r2SCAN+rVV10//rev-vdW-DF2 run on Ru(PF2)(PF3)2* → Ru(PF2)(PF3)* + PF3* on Ru(0001) (remark: this method puts whole depositions too far uphill) finished: reaction energy (each species adsorbed separately) = -0.50 eV
rev-vdW-DF2 run on solid Fe(C7H16N3)2(tmeda) (C7H16N3 has SMILES CC(C)[N-]N=NC(C)(C)C), molecular crystal, space group C2/c, 2 formula units per primitive cell finished: mean Fe-N bond length = 2.180 Å, shortest intermolecular C-H contact = 2.75 Å, shortest intermolecular H-H contact = 2.21 Å, shortest intermolecular C-C contact = 3.70 Å
rev-vdW-DF2 run on reaction acac* → CH3C(O)CC(CH3)O* + H* on Al-terminated RuAl(100), acac: acetylacetonate (remark: this method missed its lab check) finished: activation barrier from the adsorbed reactant = 0.95 eV
optB88-vdW//rev-vdW-DF2 run on H2O* → OH* + H* on Mo(110) precovered with 8.0 O/nm², in-plane cell area 1.12 nm² (remark: the same calculation in rev-vdW-DF2 missed its lab check on clean surfaces' barriers; the barrier may be too high, as the path starts above the reactants' lowest state; any barrier to entering the layer is left out) finished: energy of the transition state relative to the gas-phase reactant = 0.03 eV
r²SCAN run on NbAs (I41md), free-standing 0.59 nm thick (001) film, 4 atomic layers, unlike faces with the top one Nb-terminated, with 8.3 F atoms/nm² adsorbed in an ordered layer on the top face, 300 K, current along the less conductive in-plane <100> axis, by projection on atomic spheres (remark: magnetic here, unlike the bulk, perhaps spuriously; functionals differ widely on its moments) finished: share of the ballistic conductance (on the adsorbed F) = 3.9 %, share of the ballistic conductance (layer 1 from the top, Nb) = 48.7 %, share of the ballistic conductance (layer 2 from the top, As) = 5.6 %, share of the ballistic conductance (layer 3 from the top, Nb) = 26.9 %, share of the ballistic conductance (layer 4 from the top, As) = 14.9 %
LAK on r2SCAN geometries run on a-InGaZnO4 (low density, 5.24 g/cc), Ga atom (bonded to 4 O; 3.25 Å from the defect) at an O vacancy (charge 0; the missing O was bonded to 2 Ga and 1 Zn; nearest metals Ga at 1.6 Å, Ga at 1.7 Å, Zn at 2.6 Å, Ga at 3.3 Å and Zn at 3.5 Å) (remark: such values missed their lab check; a learned potential made the glass) finished: quadrupole coupling C_Q of ⁷¹Ga = 12.6 MHz
HISS run on DB_Si (Ge2Si back-bond configuration) near the Si0.75Ge0.25(001)/SiO2/HfO2 interface (Si0.75Ge0.25 at the in-plane lattice constant of Si), 0.6 Å into the Si0.75Ge0.25 from interface 4, the lower (001) face of Si0.75Ge0.25 against SiO2, total charge 0, reaction: Si• + HCl → Si-Cl + H (remark: one path at one site in one model; the released atom ends up bonded, not free; not checked against measurements) finished: energy of the initial state relative to the neutral dangling bond alone and HCl in the gas = 1.31 eV, energy of the final state relative to the neutral dangling bond alone and HCl in the gas = 1.01 eV, reaction energy from separated reactants to separated products = 1.40 eV
DLPNO-CCSD(T)/CBS//B3LYP-D4 plus ωB97M-V/SMD solvation with no outer waters and a literature proton hydration energy run on aqueous half-reaction [Pt(OH)4(H2O)2] + 2 e⁻ ⇌ [Pt(OH)4]²⁻ + 2 H2O (remark: the same calculation in ωB97M-V/SMD missed its lab check; the method's mean absolute error on like measurements is 0.29 V) finished: standard reduction potential vs SHE = 0.36 V
rev-vdW-DF2 run on Ti(HBr)(NH)Br2(ads) on TiN(100) with N/Ti termination (remark: some starts fell apart, so it may be short-lived) finished: Ti-N bond length within the adsorbate = 1.80 Å, N-H bond length within the adsorbate = 1.02 Å
ωB97M-V//r2SCAN+rVV10 run on SnF4(001), reaction Sn* + 4 F* + Hhfac(g) → Sn vacancy + SnF3(hfac)(g) + HF(g) at a top Sn atom (originally bonded to 6 F), surface area of 1.65 nm² per cell (remark: r2SCAN+rVV10 missed its lab check on which materials etch) finished: overall reaction energy per atom removed = 4.10 eV
CCSD(T)//ωB97X-D3(BJ) run on the gas-phase dissociative ionization e⁻ + SiH2Cl → SiHCl + H⁺ + 2 e⁻ (remark: not checked against measurements) finished: thermochemical threshold energy at 0 K = 16.09 eV
ωB97X-D3(BJ) run on gaseous AlHF⁻, singlet, anion of: fluorohydridoaluminium finished: Al-H distance = 1.717 Å, Al-F distance = 1.740 Å, F-Al-H angle = 98 degrees
CCSD(T)//ωB97X-D3(BJ) run on dissociative attachment process e + GeCl2Br → Cl + GeClBr⁻ in the gas phase (remark: not checked against measurements) finished: thermochemical threshold energy at 0 K = 0.39 eV
PBEsol + Boltzmann transport with a constant mean free path run on Zr3Pd4 (R-3), r2SCAN-optimized geometry (remark: not checked against measurements) finished: transverse orbital magnetoresistance Δρ/ρ (averaged over three axes, with field times mean free path at 100 T nm) = 3.1 %, transverse orbital magnetoresistance Δρ/ρ (averaged over three axes, with field times mean free path at 1000 T nm) = 67 %, longitudinal orbital magnetoresistance Δρ/ρ (averaged over three axes, with field times mean free path at 100 T nm) = 1.7 %, longitudinal orbital magnetoresistance Δρ/ρ (averaged over three axes, with field times mean free path at 1000 T nm) = 31 %
r2SCAN ΔSCF on r2SCAN+rVV10 geometries run on NH2/NH-terminated β-Si3N4(0001) with 6.0 NH2 nm⁻² and 6.0 NH nm⁻², Cl atom (bonded to B; accepting an H bond from N; one of 3 alike) of intact adsorbed BCl3, adsorbate coverage of 0.67 per nm² (remark: its lab check passed, but had no case like this) finished: core-level Cl 2p3/2 binding energy (from the vacuum level of the adsorbate-free surface, calibrated to one measured line) = 203.12 eV
r²SCAN run on amorphous phase of In-Ga-Zn-O with 2:1:1 cation stoichiometry, Ga atom (bonded to 5 O; 4.00 Å from the defect) at an O vacancy (charge 0; the missing O was bonded to 2 In and 2 Zn; nearest metals In at 1.3 Å, In at 1.8 Å, Zn at 2.3 Å, Zn at 2.7 Å and Ga at 3.5 Å) (remark: such values missed their lab check; a learned potential made the glass; includes a lasting rearrangement of the glass; the sign means little, as η is near 1) finished: quadrupole coupling C_Q of ⁷¹Ga = -19.0 MHz, field-gradient asymmetry η = 0.96
r2SCAN+rVV10 run on non-crystalline SiO2, one H2 molecule (remark: a learned potential made the glass) finished: solution energy at the lowest site (from the free gas, negative if bound, median over 5 cells) = -0.12 eV, solution energy at the lowest site with zero-point energy (from the free gas, negative if bound, median over 5 cells) = -0.08 eV
LAK on r2SCAN geometries run on amorphous Ga-Zn oxide (Ga:Zn = 5:1), O atom (bonded to 3 Ga; 2.86 Å from the defect) (the lower in coupling of 2 such) at interstitial H (charge +1; as a hydroxyl; nearest metals Ga at 2.4 Å, Ga at 2.6 Å, Ga at 2.6 Å, Ga at 2.8 Å and Ga at 3.4 Å) (remark: such values missed their lab check; a learned potential made the glass; includes a lasting rearrangement of the glass) finished: quadrupole coupling C_Q of ¹⁷O = 4.15 MHz
HSE run on wurtzite AlN alloyed with Y at 8.33% of the cation sites, cell and ions relaxed to zero stress, one Al44Y4N48 SQS cell, single ferroelectric domain (remark: the same calculation in r2SCAN+rVV10 missed its lab check) finished: piezoelectric constant d33 = 7.6 pm/V, piezoelectric constant d31 = -3.1 pm/V, piezoelectric constant d15 = -3.1 pm/V, piezoelectric constant d33,f of a clamped film (along c) = 5.35 pm/V
TASK run on complex of one oxygen vacancy and added NH near the boundary between an amorphous SiO2 film and the underlying amorphous InGaZnO4 (atomistic model 2), depth in a-InGaZnO4 = 1.2 Å, relative to interface 1 (remark: one site in one model; shallow levels aren't counted) finished: stable charge across the gap of amorphous InGaZnO4 = 0.00 e
r²SCAN run on wurtzite Al0.75Sc0.25N alloyed with Y at 8.33% of the cation sites, stress-free, one Al32Sc12Y4N48 SQS, homogeneous ferroelectric reversal along the path through the layered-hexagonal nonpolar reference finished: spontaneous polarization (half the charge switched along c) = 109.2 μC/cm²
HSE run on oxygen vacancy in a stack of (001)-oriented monoclinic HfO2 between two Ti3AlC(001) electrodes, interface 2, 2.0 Å from the electrode's outermost plane, site bonded to 1 Al and 2 Hf, 7.5×10¹³ /cm² (remark: one site in one model; includes a false magnetism of the electrode; only its sign was checked against measurements) finished: shift of the electron barrier (positive if the effective work function rises) = 0.10 eV
B3LYP-D4/C-PCM with no outer waters run on [Hf(H3SiO4)2(OH)2(H2O)2](aq), octahedral, singlet, ligand bound by 2 O, protonated at O ×6; ligand, in any protonation state: silicate finished: O-H bond length of the most positive H = 0.971 Å, zero-point energy = 442.2 kJ/mol, coordination number of Hf = 6
r²SCAN run on substitutional Cl on the O site in amorphous In-Ga-O (In:Ga = 1:1), O site, pre-defect bonds to Ga of 1.85/1.88/2.04 Å, EF = EC, vs. ½Cl2 and ½O2 (remark: a learned potential made the glass; not checked against measurements; one site in one model; the ion has left its site, so it's more like an interstitial near a neutral vacancy; includes a lasting rearrangement of the glass) finished: formation energy (charge -1) = 4.00 eV